Calculated properties

TaNb3C2As2 (P3m1) by PBEsol => elastic constant C33 364.7 GPa, elastic constant C44 185.2 GPa, Poisson's ratio (Hill average) 0.255, longitudinal speed of sound in a polycrystal 6.545 km/s, transverse speed of sound in a polycrystal 3.754 km/s, elastic Debye temperature 515.0 K
MgAlNS (P4/mmm, tetragonal) by PBEsol => elastic constant C33 239.3 GPa, elastic constant C44 106.0 GPa, Poisson's ratio (Hill average) 0.180, longitudinal speed of sound in a polycrystal 9.121 km/s, transverse speed of sound in a polycrystal 5.695 km/s, elastic Debye temperature 801.9 K
BaCaZn2Al2 (P-3m1, trigonal) by HSEsol => elastic constant C33 78.69 GPa, elastic constant C44 24.54 GPa, Poisson's ratio (Hill average) 0.200, longitudinal speed of sound in a polycrystal 4.708 km/s, transverse speed of sound in a polycrystal 2.884 km/s, elastic Debye temperature 325.2 K
B5N4As (I-4m2, tetragonal) by PBEsol => elastic constant C33 559.2 GPa, elastic constant C44 296.3 GPa, Poisson's ratio (Hill average) 0.193, Vickers hardness (empirical estimate) 35.18 GPa, longitudinal speed of sound in a polycrystal 11.94 km/s, transverse speed of sound in a polycrystal 7.364 km/s
CaPt3B (P4mm, tetragonal) by PBEsol => elastic constant C33 240.4 GPa, elastic constant C44 16.24 GPa, Drude plasma energy (mean over directions) 4.394 eV, Drude plasma energy (in the basal plane) 4.276 eV, Drude plasma energy (along c) 4.621 eV, resistivity times mean free path, ρλ (mean over directions) 15.53 10⁻¹⁶ Ω m²
MgCd2S3 (P-3m1, trigonal) by PBEsol => elastic constant C33 134.1 GPa, elastic constant C44 42.37 GPa, Poisson's ratio (Hill average) 0.283, longitudinal speed of sound in a polycrystal 5.229 km/s, transverse speed of sound in a polycrystal 2.875 km/s, elastic Debye temperature 357.4 K
HfCoP (P-62m) by PBEsol => elastic constant C33 360.9 GPa, elastic constant C44 125.4 GPa, Poisson's ratio (Hill average) 0.293, longitudinal speed of sound in a polycrystal 5.661 km/s, transverse speed of sound in a polycrystal 3.065 km/s, elastic Debye temperature 429.9 K
Na2LiOCl (P4/mmm, tetragonal) by PBEsol => elastic constant C33 103.5 GPa, elastic constant C44 25.19 GPa, Poisson's ratio (Hill average) 0.220, longitudinal speed of sound in a polycrystal 5.940 km/s, transverse speed of sound in a polycrystal 3.561 km/s, elastic Debye temperature 469.1 K
LuCoSi (P4/nmm) by HSE06 => elastic constant C33 142.8 GPa, elastic constant C44 81.97 GPa, Poisson's ratio (Hill average) 0.209, longitudinal speed of sound in a polycrystal 5.032 km/s, transverse speed of sound in a polycrystal 3.051 km/s, elastic Debye temperature 395.1 K
YPtAs (P6_3mc, hexagonal) by PBEsol => elastic constant C33 122.9 GPa, elastic constant C44 46.34 GPa, Poisson's ratio (Hill average) 0.330, longitudinal speed of sound in a polycrystal 4.234 km/s, transverse speed of sound in a polycrystal 2.131 km/s, elastic Debye temperature 263.5 K
YNiSi (P4/nmm, tetragonal) by PBEsol => elastic constant C33 158.2 GPa, elastic constant C44 54.06 GPa, Drude plasma energy (mean over directions) 3.358 eV, Drude plasma energy (in the basal plane) 3.542 eV, Drude plasma energy (along c) 2.954 eV, resistivity times mean free path, ρλ (mean over directions) 12.58 10⁻¹⁶ Ω m²
CsLiS (P-6m2, hexagonal) by PBEsol+D3(BJ) => elastic constant C33 60.11 GPa, elastic constant C44 17.57 GPa, Poisson's ratio (Hill average) 0.245, longitudinal speed of sound in a polycrystal 3.825 km/s, transverse speed of sound in a polycrystal 2.222 km/s, elastic Debye temperature 250.3 K
YCuP2 (I-4m2, tetragonal) by PBEsol => elastic constant C33 173.4 GPa, elastic constant C44 80.26 GPa, Poisson's ratio (Hill average) 0.244, longitudinal speed of sound in a polycrystal 6.205 km/s, transverse speed of sound in a polycrystal 3.612 km/s, elastic Debye temperature 463.7 K
Ti2W2Ru (I4/mmm, tetragonal) by PBEsol => elastic constant C33 394.1 GPa, elastic constant C44 89.45 GPa, Poisson's ratio (Hill average) 0.302, longitudinal speed of sound in a polycrystal 5.488 km/s, transverse speed of sound in a polycrystal 2.924 km/s, elastic Debye temperature 394.4 K
HfAg5 (P4/mmm, tetragonal) by PBEsol => elastic constant C33 148.0 GPa, elastic constant C44 60.23 GPa, Drude plasma energy (mean over directions) 5.746 eV, Drude plasma energy (in the basal plane) 6.056 eV, Drude plasma energy (along c) 5.069 eV, resistivity times mean free path, ρλ (mean over directions) 10.32 10⁻¹⁶ Ω m²
B3P2Bi (P3m1, trigonal) by r²SCAN => elastic constant C33 325.0 GPa, elastic constant C44 93.49 GPa, Poisson's ratio (Hill average) 0.179, longitudinal speed of sound in a polycrystal 6.757 km/s, transverse speed of sound in a polycrystal 4.223 km/s, elastic Debye temperature 569.3 K
ZnAl2SnBi4 (I-42m) by PBEsol => elastic constant C33 58.58 GPa, elastic constant C44 25.30 GPa, Poisson's ratio (Hill average) 0.301, longitudinal speed of sound in a polycrystal 3.148 km/s, transverse speed of sound in a polycrystal 1.680 km/s, elastic Debye temperature 174.0 K
Zr3CuZn2 (P4/mmm) by r²SCAN => elastic constant C33 136.0 GPa, elastic constant C44 53.80 GPa, Drude plasma energy (mean over directions) 3.290 eV, Drude plasma energy (in the basal plane) 3.305 eV, Drude plasma energy (along c) 3.260 eV, resistivity times mean free path, ρλ (mean over directions) 14.45 10⁻¹⁶ Ω m²
Sc5InN6 (P-3m1, trigonal) by PBEsol => elastic constant C33 411.8 GPa, elastic constant C44 126.7 GPa, Poisson's ratio (Hill average) 0.220, longitudinal speed of sound in a polycrystal 8.814 km/s, transverse speed of sound in a polycrystal 5.280 km/s, elastic Debye temperature 772.3 K
CaMg2SbAs (P3m1, trigonal) by r²SCAN => elastic constant C33 84.44 GPa, elastic constant C44 36.45 GPa, Poisson's ratio (Hill average) 0.218, longitudinal speed of sound in a polycrystal 5.054 km/s, transverse speed of sound in a polycrystal 3.034 km/s, elastic Debye temperature 337.8 K
Sn2Ge3SeTe4 (R3m, rhombohedral) by rVV10 => elastic constant C33 37.21 GPa, elastic constant C44 20.61 GPa, Poisson's ratio (Hill average) 0.259, longitudinal speed of sound in a polycrystal 3.211 km/s, transverse speed of sound in a polycrystal 1.831 km/s, elastic Debye temperature 194.5 K
CaAgYZn (P4mm) by PBEsol => elastic constant C33 84.17 GPa, elastic constant C44 32.27 GPa, Drude plasma energy (mean over directions) 3.629 eV, Drude plasma energy (in the basal plane) 3.899 eV, Drude plasma energy (along c) 3.018 eV, resistivity times mean free path, ρλ (mean over directions) 16.87 10⁻¹⁶ Ω m²
TiMo3C2N2 (P-3m1, trigonal) by PBEsol => elastic constant C33 759.4 GPa, elastic constant C44 234.6 GPa, Poisson's ratio (Hill average) 0.227, longitudinal speed of sound in a polycrystal 8.975 km/s, transverse speed of sound in a polycrystal 5.333 km/s, elastic Debye temperature 816.1 K
In2GaNSb2 (P3m1, trigonal) by PBEsol => elastic constant C33 112.0 GPa, elastic constant C44 20.05 GPa, Drude plasma energy (mean over directions) 2.144 eV, Drude plasma energy (in the basal plane) 2.410 eV, Drude plasma energy (along c) 1.474 eV, resistivity times mean free path, ρλ (mean over directions) 56.23 10⁻¹⁶ Ω m²
HgCd5S4Te2 (R3) by PBEsol => elastic constant C33 82.81 GPa, elastic constant C44 12.80 GPa, Poisson's ratio (Hill average) 0.364, longitudinal speed of sound in a polycrystal 3.528 km/s, transverse speed of sound in a polycrystal 1.631 km/s, elastic Debye temperature 180.8 K
NaBTiO4 (I-4) by PBEsol => elastic constant C33 107.3 GPa, elastic constant C44 26.76 GPa, Poisson's ratio (Hill average) 0.266, longitudinal speed of sound in a polycrystal 6.228 km/s, transverse speed of sound in a polycrystal 3.516 km/s, elastic Debye temperature 498.6 K
RbPdH3 (P63/mmc) by PBEsol => elastic constant C33 171.9 GPa, elastic constant C44 4.31 GPa, Poisson's ratio (Hill average) 0.297
Mo5IrAl2 (P-4m2) by PBEsol => elastic constant C33 473.3 GPa, elastic constant C44 91.50 GPa, Poisson's ratio (Hill average) 0.298, longitudinal speed of sound in a polycrystal 6.255 km/s, transverse speed of sound in a polycrystal 3.358 km/s, elastic Debye temperature 454.6 K
NiCu2Zn (P4/mmm) by PBEsol => elastic constant C33 228.5 GPa, elastic constant C44 105.9 GPa, Poisson's ratio (Hill average) 0.311, longitudinal speed of sound in a polycrystal 5.398 km/s, transverse speed of sound in a polycrystal 2.827 km/s, elastic Debye temperature 417.9 K
KIn2TaSe4 (I-42m, tetragonal) by N12 => elastic constant C33 25.71 GPa, elastic constant C44 4.36 GPa, highest zone-centre vibration of the computed cell 274.1 cm⁻¹, Poisson's ratio (Hill average) 0.305, longitudinal speed of sound in a polycrystal 2.349 km/s, transverse speed of sound in a polycrystal 1.244 km/s
InAl2P2Sb (P3m1) by PBEsol => elastic constant C33 127.7 GPa, elastic constant C44 23.03 GPa, Poisson's ratio (Hill average) 0.318, Vickers hardness (empirical estimate) 3.897 GPa, longitudinal speed of sound in a polycrystal 4.924 km/s, transverse speed of sound in a polycrystal 2.544 km/s
WSnS2Se2 (P-3m1) by rVV10 => elastic constant C33 42.69 GPa, elastic constant C44 12.97 GPa, Poisson's ratio (Hill average) 0.262